First-principles data

r²SCAN run on Mo₂ErKO₈ in Pbcn finished: electron mass parallel to the c-axis = 2.7 mₑ, electron effective mass along a = 3.7 mₑ, electron mass parallel to the b-axis = 22 mₑ
r²SCAN run on Zn₄Ni₅Mn in P4/mmm finished: ratio of absorption cross-section to particle volume for a small sphere suspended in water at wavelengths of 400 to 700 nm = 24 μm²/μm³, ratio of absorption cross-section to particle volume for a small sphere suspended in water at wavelengths of 700 to 1350 nm = 5.9 μm²/μm³
r²SCAN run on Fe₇Mn in Im3̄m finished: Mn 3d orbital occupancy per atom = 5.8, Mn 3d-band center vs. E_F (occupied states) = -2.09 eV, Fe 3d orbital occupancy per atom = 6.7, Fe 3d-band center vs. E_F (occupied states) = -2.36 eV
r²SCAN run on Y2AgS in Cmcm finished: stiffness coefficient c44 = 39.6 GPa, stiffness coefficient c55 = 58.8 GPa, stiffness coefficient c66 = 13.1 GPa
r²SCAN run on ZnFeCaP in P4/nmm finished: average Bader volume of Ca = 14.6 Å^3, average Bader volume of Fe = 11.4 Å^3, average Bader volume of Zn = 25.4 Å^3, average Bader volume of P = 23.9 Å^3
r²SCAN run on Ir₃YSi₂ in Imma finished: imaginary part of the interband dielectric function at 0.5 eV = 46, imaginary part of the interband dielectric function at 0.75 eV = 19, imaginary part of the interband dielectric function at 1 eV = 18, imaginary part of the interband dielectric function at 1.25 eV = 19, imaginary part of the interband dielectric function at 1.5 eV = 19, imaginary part of the interband dielectric function at 2 eV = 16
r2SCAN+rVV10 run on AgIO2F2 in Cmcm finished: F 2p orbital occupancy per atom = 5.5, fluorine 2p band centre (filled states only, valence band top at zero) = -4.75 eV
HSE06 run on PuDyK₂O₆ in Fm3̄m (remark: 4f levels left out) finished: computed bandgap energy = 3.17 eV
r²SCAN run on Sr4Pt2Al3 in C2/m finished: Bader partial charge averaged over Sr sites = 1.20 e, Bader partial charge averaged over Pt sites = -2.95 e, Bader partial charge averaged over Al sites = 0.37 e
r²SCAN run on SnPdBa in P2₁/c finished: density of electronic states at ε_F = 0.22 per eV per atom
r2SCAN+U run on FeKTeO₆ in P312 finished: magnetization = 0.26 T
r²SCAN run on Au₄Cu₂Pd₃ in C2/m finished: plasma frequency = 5.93 eV, root-mean-square Fermi velocity = 8.06 ×10⁵ m/s, figure of merit ρ_0λ = 11.9 ×10⁻¹⁶ Ω m², ħω_p,min = 5.51 eV, ħω_p (max) = 6.39 eV, ρλ product along the best axis = 10.9 ×10⁻¹⁶ Ω m²
r2SCAN+rVV10 shifted to the HSE06 gap run on PaCsCl₁₄ in P1 finished: computed onset energy in excess of the band gap E_g = 0.00 eV, direct absorption edge (α = 10 μm⁻¹) = 3.09 eV, direct-transition absorption coefficient α(589 nm) = 0.00 per μm, maximum theoretical PV efficiency for a 0.5-micrometer-thick absorber (direct absorption only) = 9.7 %
r2SCAN+rVV10 run on C₅H₁₁Cl₂O₃V in P1̄ finished: V 3d orbital occupancy per atom = 3.1, vanadium 3d band centre (filled states only, valence band top at zero) = -3.05 eV, H 1s orbital occupancy per atom = 0.7, hydrogen 1s band centre (filled states only, valence band top at zero) = -4.38 eV, C 2p orbital occupancy per atom = 3.0, carbon 2p band centre (filled states only, valence band top at zero) = -3.94 eV
r²SCAN run on TiV2Cr in P4/mmm finished: ratio of absorption cross-section to particle volume for a small sphere suspended in water at wavelengths of 400 to 700 nm = 9.1 μm²/μm³, ratio of absorption cross-section to particle volume for a small sphere suspended in water at wavelengths of 700 to 1350 nm = 6.2 μm²/μm³
r²SCAN run on Al₄Pd₂Hf₃ in C2/m finished: first-neighbor distance r(Pd–Al) = 2.51 Å, first-neighbor distance r(Hf–Pd) = 2.81 Å, first-neighbor distance r(Hf–Al) = 2.87 Å